Calculated properties

ordered In0.5Al0.5P (P-4m2), point defect Nb_Al by DFT-r2SCAN => Bader charge of the Nb atom (defect charge +2) 1.62 e, Bader charge of the Nb atom (defect charge +1) 1.50 e, Bader charge of the Nb atom (defect charge 0) 1.35 e, Bader charge of the Nb atom (defect charge -1) 1.19 e